Calculated properties

ZnTeO4 (P2/c) by LDA => calculated band gap 1.06 eV
LiSnBr₃ (P2₁/m) by PBEsol => static dielectric constant 14.7
MnPtBr₆ (R3̄) by r2SCAN+rVV10 => net magnetic moment 0.00 μB per atom
Hg₃S₂Se (Cmc2₁), in the Cd₃S₂Se lattice by HSE06 => calculated smallest direct gap 0.321 eV
Li₃LuSc₂Te₆ (P3̄1m) by LDA (VWN) (remark: doubtful: it includes the strain energy of another functional's geometry) => energy of mixing from LiLuTe2 and LiScTe2 in the P-3m1 structure 2.592 meV/atom
SO₃ (P2₁/c), under biaxial strain of +3% in the (010) plane, other dimensions fixed by G0W0+BSE => binding energy of the lowest direct exciton 2.460 eV, energy of the lowest bright exciton 7.830 eV, refractive index at 589 nm with excitons 1.571
ScZrW₄ (F4̄3m), (111) biaxial strain, ε = -2.25% by r2SCAN (remark: without LO-TO splitting) => highest zone-center phonon frequency 268 cm⁻¹
SnSi₆C₇ (R3m) by PET-OMAD-S (machine-learned potential) => volume 11.1 Å³ per atom